Computed values

At the BEEF-vdW on rev-vdW-DF2 geometries level, an ordered monolayer of the carboxylic acid C9H18O2 (R-COOH → RCOO* + ½ H2, R = octyl) on bare TiN(100) (remark: not checked against measurements; a small difference, which magnifies errors) shows a differential reaction energy per molecule from 3.20 to 3.74 molecules/nm² (negative = favorable) of -3.4 eV and a differential reaction energy per molecule from 3.74 to 4.48 molecules/nm² (negative = favorable) of -2.6 eV. According to HSE06 on r2SCAN+rVV10 geometries, layered hexagonal AlN doped with 25 cat% In, held flat (cell and ions relaxed to zero stress, single Al$_{36}$In$_{12}$N$_{48}$ SQS cell) (remark: not checked against measurements) has a valence band edge relative to the wurtzite VBM, with levels aligned at the anions of 0.92 eV and a conduction band edge position relative to the wurtzite conduction band edge, aligned at the anions of 0.24 eV. At the HSE06 level, an O vacancy–N complex near the amorphous Al$_{2}$O$_{3}$/bixbyite In$_{2}$O$_{3}$(001) interface (7.3 Å deep in bixbyite-phase In$_{2}$O$_{3}$, relative to interface 1) (remark: one site in one model; this method missed its lab check) shows an isotropic N-14 hyperfine coupling constant of the atom with the largest spin density, charge state +2 of 27.4 MHz. According to r2SCAN+rVV10//rev-vdW-DF2, the elementary step cyclo-CH(O)CHCHCHCH* → (Cp)* + O* over Rh(111) (remark: not checked against measurements; the slab's lower magnetic state isn't used) has a reaction energy with each species adsorbed separately of -1.10 eV.